Simulation summary

| formula | case | theory | remark | result |
|---|---|---|---|---|
| reaction Hhfac* → hfac* + H* on Ir(111) | Hhfac: hexafluoroacetylacetone (enol), hfac: hexafluoroacetylacetonate | harmonic transition-state theory on rev-vdW-DF2 | this method missed its lab check on barriers | log10 kf(200 °C) in s⁻¹ 7.6; log10 kf(300 °C) in s⁻¹ 8.6; log10 kf(400 °C) in s⁻¹ 9.4; log10 of the reverse rate constant in s⁻¹ at 300 °C, per site at unit coverages 7.5; log10 of the reaction probability per gas-surface collision at 300 °C 0.0 |
| the reaction CH3NC(CH2)NCH2* + O* → CH3NC(CH2)NCH* + OH* on Ru(10-11) | - | harmonic transition-state theory on r2SCAN+rVV10//rev-vdW-DF2 | the same calculation in rev-vdW-DF2 missed its lab check on barriers | log10 of the forward rate constant in s⁻¹ at 200 °C, per site at unit coverages 0.0; log10 of the forward rate constant in s⁻¹ at 300 °C, per site at unit coverages 2.3; log10 of the forward rate constant in s⁻¹ at 400 °C, per site at unit coverages 3.9; log10 of the reverse rate constant in s⁻¹ at 300 °C, per site at unit coverages 3.2 |
| *CH₃CH(CH₃)O → *CH₃C(CH₃)O + *H on Al₃Ti(110) (Al-terminated) | - | harmonic transition-state theory on RPBE//rev-vdW-DF2 | - | log10 kf(200 °C) in s⁻¹ -2.9; log10 kf(300 °C) in s⁻¹ 0.0; log10 kf(400 °C) in s⁻¹ 2.0; log10 of the reverse rate constant in s⁻¹ at 300 °C, per site at unit coverages 11.2 |
| CH₃CHCH₂(ads) → CH₂CHCH₂(ads) + H(ads) on the Mo(111) surface | - | harmonic transition-state theory on optB88-vdW//rev-vdW-DF2 | the same calculation in rev-vdW-DF2 missed its lab check on barriers | log10 kf(200 °C) in s⁻¹ 10.4; log10 kf(300 °C) in s⁻¹ 10.8; log10 kf(400 °C) in s⁻¹ 11.1; log10 of the reverse rate constant in s⁻¹ at 300 °C, per site at unit coverages 7.1; log10 of the reaction probability per gas-surface collision at 300 °C 0.0 |
| reaction Rh(Me-amd)(CO)2* → Rh(CH3NC(CH3)NCH2)(CO)2* + H* on Al/Rh-terminated RhAl(110) | Me-amd: N,N'-dimethylacetamidinate | harmonic transition-state theory on r2SCAN+rVV10//rev-vdW-DF2 | the same calculation in rev-vdW-DF2 missed its lab check on barriers | log10 kf(200 °C) in s⁻¹ 5.7; log10 kf(300 °C) in s⁻¹ 7.2; log10 kf(400 °C) in s⁻¹ 8.3; log10 of the reverse rate constant in s⁻¹ at 300 °C, per site at unit coverages 4.1; log10 of the reaction probability per gas-surface collision at 300 °C 0.0 |
| SiH₂Cl(ads) → SiHCl(ads) + H(ads) on the Rh(211) surface | - | harmonic transition-state theory on RPBE//rev-vdW-DF2 | a bond is so stretched that an adsorbate may be little more than its pieces | log10 kf(200 °C) in s⁻¹ 12.9; log10 kf(300 °C) in s⁻¹ 12.9; log10 kf(400 °C) in s⁻¹ 12.9 |
| *CH₂OH → *HCHO + *H on CoSi₂(111) (Si-terminated) | - | harmonic transition-state theory on optB88-vdW//rev-vdW-DF2 | the same calculation in rev-vdW-DF2 missed its lab check on barriers | log10 kf(200 °C) in s⁻¹ 4.5; log10 kf(300 °C) in s⁻¹ 5.9; log10 kf(400 °C) in s⁻¹ 6.8; log10 of the reverse rate constant in s⁻¹ at 300 °C, per site at unit coverages 2.8 |
| the reaction CH3CH(CH3)OH* → CH3C(CH3)OH* + H* on Co(0001) | - | harmonic transition-state theory on RPBE//rev-vdW-DF2 | - | log10 kf(200 °C) in s⁻¹ -0.7; log10 kf(300 °C) in s⁻¹ 1.6; log10 kf(400 °C) in s⁻¹ 3.3; log10 of the reverse rate constant in s⁻¹ at 300 °C, per site at unit coverages 8.0; log10 of the reaction probability per gas-surface collision at 300 °C -16.0 |